First-principles data

With HSE06, we obtain for the Mg<sub>3</sub>ZnAl (110) surface (C2/m, no. 12) (8.3 Å thin film) (remark: doubtful: it includes the strain energy of another functional's geometry) a surface energy of 0.7 J/m². With optB88-vdW, we obtain for an As<sub>Co</sub> center in Co<sub>2</sub>AlSi<sub>2</sub> (P-3m1, no. 164) (x_As = 8.33%) a density of states within about 0.4 eV of the Fermi level of 0.294 states/eV per atom. With PET-OMat-S+D3(BJ) (machine-learned potential), we obtain for Y<sub>2</sub>VAsO<sub>8</sub> (I-4m2, no. 119) a shear modulus (Hill average) of 52.16 GPa, a Young's modulus (Hill average) of 138.2 GPa, an elastic constant C11 of 235.4 GPa, an elastic constant C12 of 45.68 GPa, an elastic constant C13 of 86.41 GPa and an elastic constant C33 of 300.2 GPa. With r²SCAN, we obtain for a neutral V<sub>Al</sub> center (next to 6 Al, 4 Cu and 1 Pt) in Pt<sub>2</sub>Ni<sub>2</sub>Cu<sub>2</sub>Al<sub>9</sub> (P-3m1, no. 164) (45-atom supercell, referenced to the pure elements) a formation energy of 1.7 eV. Calculations on TaCo<sub>2</sub>Al (Fm-3m, no. 225) with PBEsol yield a formation energy of -0.5 eV per atom. Calculations on a neutral In<sub>Al</sub> center in InGaAlN<sub>3</sub> (P6<sub>3</sub>mc, no. 186) (48-atom supercell, referenced to the pure elements) with PBEsol yield a formation energy of 2.9 eV. With WC, we obtain for the V<sub>3</sub>Ru<sub>4</sub>Zn (11-20) surface (R-3m, no. 166) (6.3 Å thin film) a work function of 4.5 eV. Calculations on the TiFe<sub>2</sub>Al<sub>5</sub> (100) surface (I4/mmm, no. 139) (3.9 Å thin film) with r²SCAN yield a magnetic moment of 0.7 μB per atom.